We ran r2SCAN+rVV10 on one Cr atom on free-standing pristine graphene, at 6% biaxial tension (at the transition state for passing through) and found that its vertical distance from the sheet midplane is 0.00 Å, its QTAIM charge of Cr is 1.28 e, its Cr magnetic moment (Hirshfeld) is 1.80 μ_B, its net spin magnetization is 2 μ_B, its r_min(Cr–C) is 1.89 Å and its sheet distortion energy (E_dist) is 8.18 eV.

When one Hf atom on free-standing pristine monolayer 1T-TiS2 (where it lands) is calculated with r2SCAN+rVV10 (remark: this method missed its lab check), the vertical distance from the sheet midplane is 2.45 Å.

When Mg/1H-NbS2 free-standing monolayer with one S2 double vacancy, both S atoms of a column removed (one Mg atom) (at the top of the penetration barrier) is calculated with rev-vdW-DF2, the vertical distance from the sheet midplane is 0.70 Å, the QTAIM charge of Mg is 1.37 e, the Mg magnetic moment (Hirshfeld) is 0.00 μ_B, the net spin magnetization is 0 μ_B, the r_min(Mg–S) is 2.47 Å and the r_min(Mg–Nb) is 2.99 Å.

When one Mg adatom on free-standing monolayer h-BN with a tetravacancy (one N and its three neighbours removed) with O substituted at all 6 rim sites (as adsorbed) is calculated with r2SCAN+rVV10 (remark: this method missed its lab check), the vertical distance from the sheet midplane is 2.48 Å.

We ran r2SCAN+rVV10 on one Mg atom on free-standing monolayer 1T-TiS2 with two S vacancies, one in each face and as close as they can be (at the transition state for passing through) and found that its vertical distance from the sheet midplane is 0.00 Å, its QTAIM charge of Mg is 1.63 e, its Mg magnetic moment (Hirshfeld) is 0.00 μ_B, its net spin magnetization is 0 μ_B, its r_min(Mg–S) is 2.52 Å and its r_min(Mg–Ti) is 2.71 Å.

We ran r2SCAN+rVV10 on Pd on free-standing pristine 1L 1H-MoS2 under +2% biaxial strain (tensile) (as adsorbed) (remark: this method missed its lab check) and found that its vertical distance from the sheet midplane is 2.76 Å.

When Rh (single atom) / free-standing pristine 1L 1T-ZrS2 (as adsorbed) is calculated with r2SCAN+rVV10 (remark: this method missed its lab check), the vertical distance from the sheet midplane is 2.02 Å.

When one Bi atom on free-standing monolayer 1H-WS2 with one W vacancy (at its deepest site) is calculated with r2SCAN+rVV10, the vertical distance from the sheet midplane is 0.00 Å, the QTAIM charge of Bi is 1.28 e, the Bi magnetic moment (Hirshfeld) is 0.03 μ_B, the net spin magnetization is 1 μ_B, the r_min(Bi–S) is 2.63 Å and the r_min(Bi–W) is 3.21 Å.

When one Sb atom on unsupported monolayer 1H-MoS2 with a 21.8° tilt boundary of pentagon-heptagon pairs, S-S bonded (as adsorbed) is calculated with r2SCAN+rVV10 (remark: this method missed its lab check), the vertical distance from the sheet midplane is 3.88 Å.

We ran r2SCAN+rVV10 on single Ta atom on suspended 1H-MoS2 monolayer with three S-column vacancies surrounding a single ring (at the top of the penetration barrier) and found that its vertical distance from the sheet midplane is 0.53 Å, its QTAIM charge of Ta is 0.82 e, its Ta magnetic moment (Hirshfeld) is 0.02 μ_B, its net spin magnetization is 1 μ_B, its r_min(Ta–Mo) is 2.38 Å and its r_min(Ta–S) is 2.54 Å.

When Ru (single atom) / free-standing pristine 1L 1T-HfS2 (at the top of the penetration barrier) is calculated with r2SCAN+rVV10, the vertical distance from the sheet midplane is 0.46 Å, the QTAIM charge of Ru is -0.06 e, the Ru magnetic moment (Hirshfeld) is 0.05 μ_B, the net spin magnetization is 0 μ_B, the r_min(Ru–S) is 2.34 Å and the r_min(Ru–Hf) is 2.40 Å.

We ran r2SCAN+rVV10 on Co single atom on pristine InSe monolayer, free-standing (in its most strongly bound position) and found that its vertical distance from the sheet midplane is 0.00 Å, its QTAIM charge of Co is -0.20 e, its Co magnetic moment (Hirshfeld) is 1.11 μ_B, its net spin magnetization is 1 μ_B and its r_min(Co–In) is 2.63 Å.